(100) Ti3Bi surface [I4/mcm], thickness t = 10.7 Å by BEEF-vdW (remark: doubtful: it includes the strain energy of another functional's geometry) -> surface energy 1.09 J/m2
(100) CdHg2Se2Te surface [Cmc2_1], thickness t = 6.6 Å by PBEsol -> ionization energy 5.53 eV
MgCrGaS4 [Imma], Br at the S position (next to 1 Cr, 2 Ga and 1 Mg), 1 out of 16 by r2SCAN -> substitution energy 0.55 eV
In2BiO5 [C2/c], N at the O position (next to 2 Bi and 2 In), 1 out of 20 by r2SCAN -> lattice constant a 11.02 Å, lattice constant b 5.664 Å, lattice constant c 7.677 Å, mean distance from the doped site to its 4 nearest neighbours 2.237 Å, change in volume per atom -0.797 %
Sr3TiAl2O9 [P-3m1] by MACE-MPA-0 (machine-learned potential) -> elastic constant C44 78.52 GPa, Poisson's ratio (Hill average) 0.290, longitudinal speed of sound in a polycrystal 7.336 km/s, transverse speed of sound in a polycrystal 3.991 km/s, elastic Debye temperature 584.6 K
FeAl [Pm-3m], Ir substituting for Fe, 1 in 16 by r2SCAN (remark: doubtful) -> lattice constant a 2.919 Å, mean distance from the doped site to its 8 nearest neighbours 2.568 Å, change in volume per atom 7.335 %
Sr2Pd2Bi3, thin (100)-oriented layer, thickness: approx. 11 Å, indexing: ordered cell, substitution: Sb for outermost Bi by LDA -> density of states within about 0.2 eV of the Fermi level 0.294 states/eV per atom
Sr2AgZn [Amm2], (010) surface, 6.8 Å film by optB88-vdW -> density of states within about 0.2 eV of the Fermi level 0.647 states/eV per atom
ordered PbSe0.75Te0.25 [P4/mmm], Bi at the Te position, 1 out of 4 by MS1 (remark: doubtful: the moment doesn't fit the electron count, so bands are partly filled on this k-mesh) -> net spin moment of the cell 0.557 μB, largest spin moment on one atom 0.089 μB
ZnPbTi4N2 [P-6m2] by BEEF-vdW -> density of states within about 0.4 eV of the Fermi level 0.605 states/eV per atom
Y2GaTe [C2/c], Al at the Ga position, 1 out of 10 by PBEsol -> density of states within about 0.4 eV of the Fermi level 0.603 states/eV per atom
(11-20) CsLaSTe surface [R3m], thickness t = 4.5 Å by HSE06 -> mean distance to the nearest neighbour 3.016 Å, distance between the film's outermost nuclei 2.964 Å, shortest distance between two atoms 2.687 Å